Calculated properties

crystal, symmetry, system, method, net spin within the atom's Voronoi cell [electrons]
monoclinic ZrO2, P21/c, "C on O's site next to a vacancy of O, charge -1, spin 1/2, on the O site with 4 Zr at a mean 2.21 Å and the O site with 3 Zr at a mean 2.09 Å, about C1 symmetry, nucleus: Zr with 7 O at 2.06 to 2.28 Å, 3.39 Å from the atom with the most spin", DD-PBE0 on HSE06 geometries, 0.007